Calculated properties

Q: What does TASK on r²SCAN+rVV10 geometries give for Fe-doped 2H-WS2 (P63/mmc) with 4.17% of W sites substituted (7.7×10²⁰ cm⁻³) (bulk layered crystal, periodic array of neutral dopants, at the undoped r2SCAN+rVV10 lattice, site symmetry -6m2, no spin-orbit coupling) (remark: not checked against measurements; another form is close in energy, and other methods may prefer it)?
A: The calculated energy gap between the highest occupied and lowest unoccupied bands of the doped cell on the k-point mesh is 0.251 eV.

Task: estimate the HSE06 on r²SCAN geometries result for Zn2SnO4 (P4122) with 12.5% Hf substitution for Zn (3.1×10²¹ cm⁻³) (periodic array of neutral dopants, site beside 6 O, at the undoped r2SCAN lattice, site symmetry 1, no spin-orbit coupling) (remark: not checked against measurements; another form is close in energy, and other methods may prefer it).
Answer: calculated energy gap between the highest occupied and lowest unoccupied bands of the doped cell on the k-point mesh 1.198 eV

Q: What does r²SCAN on r²SCAN+rVV10 geometries give for 2H-WSe2 (P63/mmc) with Re on 2% of the W sites (3.2×10²⁰ cm⁻³) (bulk layered crystal, periodic array of neutral dopants, at the undoped r2SCAN+rVV10 lattice, site symmetry mm2, no spin-orbit coupling) (remark: not checked against measurements; another form is close in energy, and other methods may prefer it; other states lie between the host-like edges)?
A: The calculated energy gap between the highest occupied and lowest unoccupied bands of the doped cell on the k-point mesh is 0.235 eV.

Task: estimate the HSE06 on r²SCAN geometries result for InP (F-43m) with Pb on 6.25% of the In sites (1.2×10²¹ cm⁻³) (periodic array of neutral dopants, at the undoped r2SCAN+rVV10 lattice, no spin-orbit coupling) (remark: not checked against measurements; a negative gap means that bands overlap; its carriers are neither clearly free nor bound).
Answer: calculated energy gap between the highest occupied and lowest unoccupied bands of the doped cell on the k-point mesh -0.074 eV

Q: What does LAK on r²SCAN+rVV10 geometries give for O-doped 2H-MoSe2 (P63/mmc, 6.25% of Se sites substituted, 2.0×10²¹ cm⁻³) (bulk layered crystal, periodic array of neutral dopants, at the undoped r2SCAN+rVV10 lattice, no spin-orbit coupling) (remark: not checked against measurements; other states lie between the host-like edges)?
A: The calculated energy gap between the highest occupied and lowest unoccupied bands of the doped cell on the k-point mesh is 0.701 eV.

Task: estimate the LAK on r²SCAN geometries result for P-4m2 InAlP2 doped with 1.4×10²¹ cm⁻³ C (12.5% of the Al sites) (ordered alloy, periodic array of neutral dopants, at the undoped r2SCAN lattice, site symmetry m, no spin-orbit coupling) (remark: not checked against measurements; another form is close in energy, and other methods may prefer it).
Answer: calculated energy gap between the highest occupied and lowest unoccupied bands of the doped cell on the k-point mesh 0.858 eV

Q: What does TASK on r²SCAN geometries give for hexagonal GaN (P63mc) in which Bi substitutes for 1.39% of the N (dopant concentration 6.1×10²⁰ cm⁻³) (periodic array of neutral dopants, at the undoped r2SCAN lattice, no spin-orbit coupling) (remark: not checked against measurements; other states lie between the host-like edges)?
A: The calculated energy gap between the highest occupied and lowest unoccupied bands of the doped cell on the k-point mesh is 1.968 eV.

Task: estimate the HSE06 on r²SCAN geometries result for Ia-3 In2O3 with 9.5×10²⁰ Se atoms/cm³ occupying 2.08% of the O positions (periodic array of neutral dopants, at the undoped r2SCAN lattice, no spin-orbit coupling) (remark: not checked against measurements; other states lie between the host-like edges).
Answer: calculated energy gap between the highest occupied and lowest unoccupied bands of the doped cell on the k-point mesh 1.787 eV

Q: What does r2SCAN give for hexagonal GaN (P63mc) in which Sb substitutes for 1.39% of the N (dopant concentration 6.1×10²⁰ cm⁻³) (periodic array of neutral dopants, at the undoped r2SCAN lattice, no spin-orbit coupling) (remark: not checked against measurements; other states lie between the host-like edges)?
A: The calculated energy gap between the highest occupied and lowest unoccupied bands of the doped cell on the k-point mesh is 1.635 eV.

Q: What does TASK on r²SCAN geometries give for crystalline InGaZnO4 (R3m) at a substitutional S doping level of 1.4×10²¹/cm³ (O-site fraction 2.78%) (crystal with Ga and Zn in separate layers, periodic array of neutral dopants, site beside 1 Ga and 3 Zn, at the undoped r2SCAN lattice, site symmetry m, no spin-orbit coupling) (remark: not checked against measurements; another form is close in energy, and other methods may prefer it)?
A: The calculated energy gap between the highest occupied and lowest unoccupied bands of the doped cell on the k-point mesh is 2.503 eV.